* γ-InSe (R3m) with Br on 6.25% of the Se sites (1.1×10²¹ cm⁻³), bulk layered crystal, periodic array of neutral dopants, site beside 3 In (in its layer's upper half, along z), at the undoped r2SCAN+rVV10 lattice, site symmetry 3m, no spin-orbit coupling: HSE06 on r2SCAN+rVV10 geometries (remark: not checked against measurements; another form is close in energy, and other methods may prefer it; its carriers are neither clearly free nor bound; the conduction band edge is ill-defined) shift on doping of the lowest level into which the conduction band edge splits (minority spin) -0.091 eV, spectral weight of the lowest level into which the conduction band edge splits (minority spin) 81 %, shift on doping of the second-lowest level into which the conduction band edge splits (minority spin) 0.218 eV, spectral weight of the second-lowest level into which the conduction band edge splits (minority spin) 17 %
* F-43m GaSb host with carbon incorporated at 1.56% of the gallium lattice positions (2.7×10²⁰ cm⁻³), periodic array of neutral dopants, at the undoped r2SCAN+rVV10 lattice, no spin-orbit coupling: r2SCAN meta-GGA (remark: not checked against measurements; the conduction band edge is ill-defined) shift on doping of the lowest level into which the conduction band edge splits -0.697 eV, spectral weight of the lowest level into which the conduction band edge splits 22 %, shift on doping of the second-lowest level into which the conduction band edge splits 0.081 eV, spectral weight of the second-lowest level into which the conduction band edge splits 67 %, shift on doping of the third-lowest level into which the conduction band edge splits 0.356 eV, spectral weight of the third-lowest level into which the conduction band edge splits 7 %
* InAlP2 (P-4m2) with Se on 6.25% of the P sites (1.4×10²¹ cm⁻³), ordered alloy, periodic array of neutral dopants, at the undoped r2SCAN lattice, no spin-orbit coupling: LAK on r2SCAN geometries (remark: not checked against measurements) shift on doping of the lowest level into which the conduction band edge splits -0.245 eV, spectral weight of the lowest level into which the conduction band edge splits 42 %, shift on doping of the second-lowest level into which the conduction band edge splits 0.061 eV, spectral weight of the second-lowest level into which the conduction band edge splits 50 %
* F-43m AlAs host with selenium incorporated at 3.12% of the arsenic lattice positions (6.8×10²⁰ cm⁻³), periodic array of neutral dopants, at the undoped r2SCAN lattice, no spin-orbit coupling: r2SCAN meta-GGA (remark: not checked against measurements) shift on doping of the lowest level into which the conduction band edge splits -0.123 eV, spectral weight of the lowest level into which the conduction band edge splits 32 %, shift on doping of the second-lowest level into which the conduction band edge splits -0.006 eV, spectral weight of the second-lowest level into which the conduction band edge splits 67 %
* F-43m ZnTe host with indium incorporated at 1.56% of the zinc lattice positions (2.8×10²⁰ cm⁻³), periodic array of neutral dopants, at the undoped r2SCAN+rVV10 lattice, no spin-orbit coupling: r2SCAN meta-GGA (remark: not checked against measurements; its carriers are neither clearly free nor bound; the conduction band edge is ill-defined) shift on doping of the lowest level into which the conduction band edge splits (minority spin) -0.087 eV, spectral weight of the lowest level into which the conduction band edge splits (minority spin) 63 %, shift on doping of the second-lowest level into which the conduction band edge splits (minority spin) 0.092 eV, spectral weight of the second-lowest level into which the conduction band edge splits (minority spin) 36 %
* InGaZnO4 in the R3m structure with 25% Sb occupancy of the Zn positions (dopant density 3.1×10²¹ cm⁻³), crystal with Ga and Zn in separate layers, periodic array of neutral dopants, at the undoped r2SCAN lattice, site symmetry 1, no spin-orbit coupling: HSE06 on r2SCAN geometries (remark: not checked against measurements; the host is distorted throughout the cell; another form is close in energy, and other methods may prefer it) shift on doping of the lowest level into which the conduction band edge splits -2.343 eV, spectral weight of the lowest level into which the conduction band edge splits 30 %, shift on doping of the second-lowest level into which the conduction band edge splits 0.484 eV, spectral weight of the second-lowest level into which the conduction band edge splits 62 %
* BP (F-43m) with 6.25% of the P atoms replaced by O (2.7×10²¹ cm⁻³), periodic array of neutral dopants, at the undoped r2SCAN lattice, site symmetry 3m, no spin-orbit coupling: LAK on r2SCAN geometries (remark: not checked against measurements) shift on doping of the lowest level into which the conduction band edge splits (minority spin) -0.128 eV, spectral weight of the lowest level into which the conduction band edge splits (minority spin) 60 %, shift on doping of the second-lowest level into which the conduction band edge splits (minority spin) 0.573 eV, spectral weight of the second-lowest level into which the conduction band edge splits (minority spin) 33 %
* 4H-SiC (P63mc) with Tl on 1.56% of the Si sites (7.6×10²⁰ cm⁻³), periodic array of neutral dopants, site beside 4 C (hexagonal), at the undoped r2SCAN lattice, site symmetry 3m, no spin-orbit coupling: HSE06 on r2SCAN geometries (remark: not checked against measurements; another form is close in energy, and other methods may prefer it) shift on doping of the lowest level into which the conduction band edge splits (minority spin) 0.010 eV, spectral weight of the lowest level into which the conduction band edge splits (minority spin) 28 %, shift on doping of the second-lowest level into which the conduction band edge splits (minority spin) 0.062 eV, spectral weight of the second-lowest level into which the conduction band edge splits (minority spin) 58 %
* Zn2SnO4 (P4122) with W replacing 25% of the Sn atoms, i.e. 3.1×10²¹ W atoms per cm³, periodic array of neutral dopants, at the undoped r2SCAN lattice, no spin-orbit coupling: r2SCAN meta-GGA (remark: not checked against measurements; dopant states pin the Fermi level, so the carrier count is an estimate) shift on doping of the lowest level into which the conduction band edge splits (majority spin) 0.145 eV, spectral weight of the lowest level into which the conduction band edge splits (majority spin) 75 %, shift on doping of the second-lowest level into which the conduction band edge splits (majority spin) 0.444 eV, spectral weight of the second-lowest level into which the conduction band edge splits (majority spin) 18 %
* R3m InGaZnO4 with Tl substituted for 6.25% of the Zn atoms (7.7×10²⁰ cm⁻³), crystal with Ga and Zn in separate layers, periodic array of neutral dopants, at the undoped r2SCAN lattice, no spin-orbit coupling: TASK on r2SCAN geometries (remark: not checked against measurements; its carriers are neither clearly free nor bound) shift on doping of the lowest level into which the conduction band edge splits -0.280 eV, spectral weight of the lowest level into which the conduction band edge splits 85 %, shift on doping of the second-lowest level into which the conduction band edge splits 1.037 eV, spectral weight of the second-lowest level into which the conduction band edge splits 14 %
* GaAs (F-43m) with Pb on 1.56% of the Ga sites (3.4×10²⁰ cm⁻³), periodic array of neutral dopants, at the undoped r2SCAN lattice, no spin-orbit coupling: r2SCAN meta-GGA (remark: not checked against measurements; its carriers are neither clearly free nor bound; the conduction band edge is ill-defined) shift on doping of the lowest level into which the conduction band edge splits -0.158 eV, spectral weight of the lowest level into which the conduction band edge splits 47 %, shift on doping of the second-lowest level into which the conduction band edge splits 0.071 eV, spectral weight of the second-lowest level into which the conduction band edge splits 52 %
* Be-doped Ge (Fd-3m, 3.12 at.% substitutional Be, 1.4×10²¹ cm⁻³), periodic array of neutral dopants, at the undoped r2SCAN lattice, no spin-orbit coupling, conduction band edge taken at L: TASK on r2SCAN geometries (remark: not checked against measurements) shift on doping of the lowest level into which the conduction band edge splits 0.124 eV, spectral weight of the lowest level into which the conduction band edge splits 74 %, shift on doping of the second-lowest level into which the conduction band edge splits 0.507 eV, spectral weight of the second-lowest level into which the conduction band edge splits 20 %
* 4H-SiC (space group P6₃mc) with 1.56% of the Si atoms replaced by S (7.6×10²⁰ cm⁻³), periodic array of neutral dopants, site beside 4 C (hexagonal), at the undoped r2SCAN lattice, site symmetry m, no spin-orbit coupling: TASK on r2SCAN geometries (remark: not checked against measurements; another form is close in energy, and other methods may prefer it) shift on doping of the lowest level into which the conduction band edge splits -0.169 eV, spectral weight of the lowest level into which the conduction band edge splits 14 %, shift on doping of the second-lowest level into which the conduction band edge splits -0.028 eV, spectral weight of the second-lowest level into which the conduction band edge splits 31 %, shift on doping of the third-lowest level into which the conduction band edge splits 0.025 eV, spectral weight of the third-lowest level into which the conduction band edge splits 20 %
* MoS2 (2H polytype, P63/mmc) containing 3.7×10²⁰ F atoms per cm³ on 1% of its S lattice sites, bulk layered crystal, periodic array of neutral dopants, at the undoped r2SCAN+rVV10 lattice, site symmetry m, no spin-orbit coupling: TASK on r2SCAN+rVV10 geometries (remark: not checked against measurements; another form is close in energy, and other methods may prefer it; the conduction band edge is ill-defined) shift on doping of the lowest level into which the conduction band edge splits (majority spin) -0.066 eV, spectral weight of the lowest level into which the conduction band edge splits (majority spin) 20 %, shift on doping of the second-lowest level into which the conduction band edge splits (majority spin) -0.022 eV, spectral weight of the second-lowest level into which the conduction band edge splits (majority spin) 31 %, shift on doping of the third-lowest level into which the conduction band edge splits (majority spin) 0.023 eV, spectral weight of the third-lowest level into which the conduction band edge splits (majority spin) 33 %
* 2H-MoSe2 (P63/mmc) with Tc on 4.17% of the Mo sites (6.7×10²⁰ cm⁻³), bulk layered crystal, periodic array of neutral dopants, at the undoped r2SCAN+rVV10 lattice, site symmetry mm2, no spin-orbit coupling: TASK on r2SCAN+rVV10 geometries (remark: not checked against measurements; another form is close in energy, and other methods may prefer it; the conduction band edge is ill-defined) shift on doping of the lowest level into which the conduction band edge splits (minority spin) -0.136 eV, spectral weight of the lowest level into which the conduction band edge splits (minority spin) 26 %, shift on doping of the second-lowest level into which the conduction band edge splits (minority spin) -0.035 eV, spectral weight of the second-lowest level into which the conduction band edge splits (minority spin) 24 %, shift on doping of the third-lowest level into which the conduction band edge splits (minority spin) 0.057 eV, spectral weight of the third-lowest level into which the conduction band edge splits (minority spin) 42 %
* F-43m InSb host with oxygen incorporated at 6.25% of the antimony lattice positions (9.0×10²⁰ cm⁻³), periodic array of neutral dopants, at the undoped r2SCAN+rVV10 lattice, no spin-orbit coupling: TASK on r2SCAN geometries (remark: not checked against measurements; its carriers are neither clearly free nor bound; the conduction band edge is ill-defined) shift on doping of the lowest level into which the conduction band edge splits -1.177 eV, spectral weight of the lowest level into which the conduction band edge splits 55 %, shift on doping of the second-lowest level into which the conduction band edge splits 1.251 eV, spectral weight of the second-lowest level into which the conduction band edge splits 39 %
* GaSb (F-43m) with Bi on 3.12% of the Sb sites (5.5×10²⁰ cm⁻³), periodic array of neutral dopants, at the undoped r2SCAN+rVV10 lattice, no spin-orbit coupling: LAK on r2SCAN geometries (remark: not checked against measurements) shift on doping of the lowest level into which the conduction band edge splits -0.048 eV, spectral weight of the lowest level into which the conduction band edge splits 87 %, shift on doping of the second-lowest level into which the conduction band edge splits 0.073 eV, spectral weight of the second-lowest level into which the conduction band edge splits 12 %
* Sn-doped MgZnO2 (Pmc2₁) with 3.12% of the Zn sites replaced by Sn (6.6×10²⁰ cm⁻³), ordered alloy, periodic array of neutral dopants, at the undoped r2SCAN lattice, no spin-orbit coupling: TASK on r2SCAN geometries (remark: not checked against measurements; the conduction band edge is ill-defined) shift on doping of the lowest level into which the conduction band edge splits -1.751 eV, spectral weight of the lowest level into which the conduction band edge splits 17 %, shift on doping of the second-lowest level into which the conduction band edge splits 0.233 eV, spectral weight of the second-lowest level into which the conduction band edge splits 81 %